{"compound": "CaLaMnNbO6", "space_group": "Pc", "method": "r²SCAN+U and HSE06", "stiffness matrix element C44 [GPa]": 84.0, "stiffness matrix element C55 [GPa]": 70.5, "stiffness matrix element C66 [GPa]": 56.0, "stiffness matrix element C15 [GPa]": 2.1, "stiffness matrix element C25 [GPa]": -5.6, "stiffness matrix element C35 [GPa]": 6.0}